DFT results

In3AlP3As (P3m1), -0.75% biaxial strain in the (0001) plane; HSE06; calculated E_gap 1.4 eV
Zr4AlIn (Pmmn); HSE12s; calculated E_gap 0.0 eV
Nb2TaSiGe5 (C2), (001)-plane biaxial strain: +2.4%; r2SCAN+SOC; calculated E_gap 0.0 eV
K5AgO2Se (P4/mmm), ε_[001] = +1%, uniaxial; MS1; calculated E_gap 2.0 eV
YAlCO (R-3m); HSE06; calculated E_gap 1.3 eV
In5Ga3Te4Se4 (P3m1), (0001)-plane biaxial strain: -1.5%; rev-vdW-DF2 (remark: doubtful: the gap is so narrow that the bands may be crossed or inverted); calculated E_gap 0.1 eV
CdSnO3 (R-3c), (0001)-plane biaxial strain: +2%; r²SCAN; calculated E_gap 1.2 eV [experiment: unstrained CdSnO3 (perovskite): band gap 3.0 eV]
FeNi9Zn2 (P4/mmm), (001)-plane biaxial strain: -2%; PBEsol+DMFT; calculated E_gap 0.0 eV
Sb2S7 (P-1); PBE0; calculated E_gap 2.7 eV
Ag5Al2 (I4/mmm), at a pressure of 5 GPa; PBEsol; calculated E_gap 0.0 eV
ScBiO4 (Cmmm), (010)-plane biaxial strain: -0.5%; evGW0@r2SCAN; calculated E_gap 2.2 eV
Sc4CoZnAlGa (R3m); PBEsol+DMFT; calculated E_gap 0.0 eV
RhCo3Ni2Ga6 (I4/mmm), under biaxial strain of +3% in the (110) plane, other dimensions fixed; HSE06; calculated E_gap 0.0 eV
Sr2PtCoSi2 (P-4m2), under biaxial strain of +1.6% in the (001) plane, other dimensions fixed; HSE06; calculated E_gap 0.0 eV
Sc2GeO5 (C2/c), ε_[010] = +1%, uniaxial; SG4; calculated E_gap 4.2 eV
BaSr3O3 (Imm2), (001)-plane biaxial strain: +0.5%; PBEsol; calculated E_gap 0.3 eV
C11b Cr2Al (I4/mmm), ε = +1.5% along [001], all other strain components zero; HSE06; calculated E_gap 0.0 eV
Sn6CSe2 (C2/m); PBEsol; calculated E_gap 0.0 eV
AgGa2PSe2 (I-4m2), under biaxial strain of +1% in the (001) plane, other dimensions fixed; HSEsol; calculated E_gap 1.1 eV
Cs2K2CdAsP (R3m); HSE06; calculated E_gap 1.2 eV
MnFePtNi5 (Amm2), lattice parameters set to MnFeCoNi5 values; HSE06; calculated E_gap 0.0 eV
C5H10N2Se2 (C2/c), lattice parameters set to C5H10N2S2 values; HSE06+D3; calculated E_gap 3.8 eV
Sr3Hf2Se7 (I4/mmm); MS2; calculated E_gap 0.3 eV
TiNi austenite; HSE06; calculated E_gap 0.0 eV [experiment: band gap 0 eV (austenite, metallic, no gap)]
Zr2Ni4GaSb (P-3m1), ε_[1-100] = +2%, uniaxial; HSE06; calculated E_gap 0.0 eV
Ba2FeTaO6 (Fm-3m), spin spiral, turn angle 120°; HSE06; calculated E_gap 2.8 eV
Ba2HfO4 (I4/mmm); HSE06; calculated E_gap 4.9 eV
Rb4TeSSe4 (Cm), under biaxial strain of +2.4% in the (100) plane, other dimensions fixed; GLLB-SC; calculated E_gap 2.1 eV
C10H5Cl2NO2 (P-1), at a pressure of 2 GPa; r2SCAN+D3(BJ); calculated E_gap 2.8 eV
LaSc6GaN8 (C2/m); HSE06; calculated E_gap 0.7 eV
Ag2TeCl6 (R-3), -0.5% biaxial strain in the (11-20) plane; LC-ωPBE; calculated E_gap 8.1 eV
InSnSb (P6_3mc); PBEsol; calculated E_gap 0.0 eV